4H-SiC in P6$_3$mc, no. 186, F–vacancy defect pair (FC–VC), 4H polytype, charge +2, spin 1/2, on the quasi-cubic site of C and the quasi-cubic site of C, about C1 symmetry, nucleus: C with 4 Si at 1.87 to 1.89 Å, 1.87 Å from the atom with the most spin by r2SCAN on HSE06 geometries (remark: in a test radical the isotropic part was over 25% off the all-electron value) => isotropic HFCC for ¹³C 30.9 MHz, ¹³C anisotropic hyperfine parameter b (A∥ = a + 2b) 5.63 MHz
C in Fd-3m, interstitial C next to interstitial C, charge -1, spin 1/2, about C1 symmetry, nucleus: C with 4 C at 1.49 to 1.58 Å, 4.11 Å from the atom with the most spin by PBEsol on HSE06 geometries => isotropic HFCC for ¹³C 51.0 MHz, ¹³C anisotropic hyperfine parameter b (A∥ = a + 2b) 3.60 MHz, integrated spin magnetization in the atom's Voronoi volume 0.036 electrons